Calculated properties

Mo2W7 (P-3m1, trigonal), on the lattice of Ti2W7 by DFT-r2SCAN -> density of states within about 0.2 eV of the Fermi level 0.436 states/eV per atom
nickel (Pm-3n, cubic) by HSE12 (remark: doubtful: the result may have an error that comes from the set-up or the analysis) -> lowest optical phonon at the zone centre (negative if imaginary) 77.27 cm⁻¹
Ag2GaAlS4 (I-4, tetragonal) by DD-r2SCANH -> calculated band gap 3.21 eV
NaGaSe2 (R-3m, rhombohedral) by WC -> calculated band gap 0.49 eV
Cd5STe2Se2 (P1, triclinic) by DFT-PBEsol -> hole mass (harmonic mean over directions) 0.166 m_e, highest zone-centre vibration of the computed cell 259.5 cm⁻¹, energy of mixing from Cd5STe4 and Cd5SSe4 in the I-4 structure 5.529 meV/atom
Mg2Cd2Te3S (Pm, monoclinic) by DFT-r2SCAN -> mean electronic relative permittivity 5.314, long-wavelength refractive index (mean over directions) 2.305
MgIn2HfO6 (R3, rhombohedral) by EV93 -> calculated band gap 3.14 eV
CsBaN3O6 (R3, rhombohedral) by r2SCAN+D4 -> electron effective mass 5.96 electron masses